Calculated properties

Be1 Se4 Zn3 (I-42m), Li_Be center / r2SCAN with HSE06 band edges / number of unpaired spins in charge state 0: 1 / number of unpaired spins in charge state -1: 0.00
N2 O3 Zr3 (Cmcm), O_i center / r2SCAN with HSE06 band edges / number of unpaired spins in charge state +2: 2 / number of unpaired spins in charge state +1: 1 / number of unpaired spins in charge state 0: 0.00 / number of unpaired spins in charge state -2: 0.00
sinoite (disilicon dinitride oxide), Ga_Si center / r2SCAN with HSE06 band edges (remark: further charges may be stable) / number of unpaired spins in charge state 0: 1 / number of unpaired spins in charge state -1: 0.00
CuBS2 (I-42d), Cl on S's site / r2SCAN with HSE06 band edges / number of unpaired spins in charge state +1: 0.00 / number of unpaired spins in charge state 0: 1 / number of unpaired spins in charge state -1: 0.00
SrSeO4 (strontium selenate) (P21/c), F_O center, 4e (0.33, 0.61, 0.02) / r2SCAN with HSE06 band edges / number of unpaired spins in charge state +1: 0.00 / number of unpaired spins in charge state 0: 1 / number of unpaired spins in charge state -1: 0.00
Ag2 Cd1 S2 Se2 Si1 (C2), In_Cd center / r2SCAN with HSE06 band edges / number of unpaired spins in charge state +1: 0.00 / number of unpaired spins in charge state 0: 1 / number of unpaired spins in charge state -1: 0.00
Au1 K2 P1 (Cmcm), Mn_Au center / r2SCAN+rVV10 with HSE06 band edges / number of unpaired spins in charge state +1: 5 / number of unpaired spins in charge state 0: 4
Cu1 S3 Sb1 (R-3), Sb_S center / r2SCAN+rVV10 with HSE06 band edges (remark: further charges may be stable) / number of unpaired spins in charge state +3: 0.00 / number of unpaired spins in charge state +2: 1 / number of unpaired spins in charge state +1: 0.00 / number of unpaired spins in charge state 0: 1